First-principles data

RbScMo2O8 [P-3m1] was studied in HSE, where its computed energy band gap equals 5.20 eV. Within r2SCAN+U+rVV10, TiCrBr6 [P42/m] is found to have a computed energy band gap of 1.12 eV. Within HSE, SnMnTl2Te4 [I-42m] is found to have a computed energy band gap of 0.91 eV. Ca5(BO3)3F [Cm] was studied in TASK, where its computed energy band gap equals 6.79 eV. Within HSE, YLiSb [P63/mmc] is found to have a computed energy band gap of 0.00 eV. defect chalcopyrite Ga2CdS4 [I-4] was studied in DD-RSH-CAM with spin-orbit coupling, where its computed energy band gap equals 3.88 eV. When it is measured, the band gap is 3.44 eV (single crystal, photoelectric measurements). Within HSE, AuCN [P6mm] is found to have a computed energy band gap of 2.03 eV. Within HSE, Ca3CTe [Pm-3m] is found to have a computed energy band gap of 0.00 eV. Within HSE, HfScNaO4 [Cmc21] is found to have a computed energy band gap of 4.88 eV. ordered K1.25Na0.75O [I-42m] was studied in HSE, where its computed energy band gap equals 3.22 eV. Au3KRb2P2 [R-3m] was studied in GW (G0W0@r2SCAN), where its computed energy band gap equals 2.08 eV. CsTmS2O8 [P-3m1] was studied in HSE (remark: 4f levels left out), where its computed energy band gap equals 7.49 eV.